Calculated properties

With PBE0-D3(BJ)//ωB97X-D3(BJ), we obtain for the gas-phase dissociative ionization e⁻ + Co(CO)2(NO)(NCMe) → Co(CO)2(NO)⁺ + MeCN + 2 e⁻ (NCMe: acetonitrile) (remark: not checked against measurements) a thermochemical reaction threshold ΔE(0 K) of 8.54 eV.
Calculations on a Ga atom (with a share of the trapped electrons; neighbours O at 1.84, 1.88 and 1.88 Å; nearest metal In at 2.64 Å; 4.38 Å from the defect) at an O vacancy holding one H (charge -1; as H on metal; the missing O was bonded to 1 In, 1 Ga and 2 Zn; nearest metals Zn at 1.7 Å, Ga at 2.0 Å, Zn at 2.3 Å, In at 2.5 Å and Zn at 3.2 Å) in amorphous InGaZnO4 of low density (4.75 g/cm³) with r²SCAN (remark: a learned potential made the glass; it may ionize in a larger cell; metals trap two of the electrons, and in HSE06 such forms are almost never as stable as charge +1) yield a number of s electrons gained within the atom's sphere on introducing the defect of 0.09.